Task: estimate the LAK on r2SCAN geometries result for an In atom (neighbours O at 2.10, 2.16, 2.21 and 2.24 Å; H at 2.16 Å; nearest metal Zn at 2.79 Å; 1.94 Å from the defect) with the most spin in its sphere at an O vacancy holding one H (charge 0; as H on metal; the missing O was bonded to 3 In and 1 Zn; nearest metals Zn at 1.8 Å, In at 1.9 Å, In at 2.3 Å, In at 2.3 Å and Ga at 3.5 Å) in am-InGaZnO₄ (remark: not checked against measurements; a learned potential made the glass; it may ionize in a larger cell; the isotropic part lacks core polarization; this form is never the stable one in HSE06).
Answer: isotropic part of the ¹¹⁵In hyperfine tensor 4129 MHz, ¹¹⁵In HFCC (smallest-magnitude principal component) 4049 MHz, A_mid(¹¹⁵In) (hyperfine principal value of intermediate magnitude) 4051 MHz and ¹¹⁵In HFCC (largest-magnitude principal component) 4287 MHz